Calculated properties

crystal; space group; system; functional; remark; wavenumber of the lowest-lying optical phonon at the Brillouin zone centre (negative if imaginary) [cm^-1]
hexagonal Y2TiPd6; P6/mmm; -; MACE-MPA-0 (machine-learned potential); -; -58.25
CaLaRu4Ge4; P4/mmm; -; PBEsol; -; 69.23
hexagonal Mn2N; P6_3/mmc; -; HISS; -; 140.8
cubic ZrAg2Ga; Fm-3m; -; MACE-MPA-0 (machine-learned potential); -; 109.9
cubic BaSiH6; Fm-3m; -; PET-MAD-S 1.6 (machine-learned potential); -; -292.1
monoclinic SnMn2SeS2; C2/m; -; PBEsol; not the ground state; 75.45
orthorhombic ZnPbP2; Aem2; -; PET-OMat-S (machine-learned potential); -; 42.38
monoclinic C3H9ISn; P2_1/m; at 3 GPa; HSE06+D3(BJ); -; -157.3
tetragonal Re4Fe2PdNi3; P4mm; -; MACE-MPA-0 (machine-learned potential); -; 62.28
monoclinic C18H10Cl2N2O4; P2_1/c; at 6 GPa; optPBE-vdW; -; 52.91
tetragonal Y2P; P4/nmm; -; PBEsol; -; 101.2
triclinic C7H6N4Te; P-1; -; rVV10; doubtful: the cell isn't fully relaxed; 24.04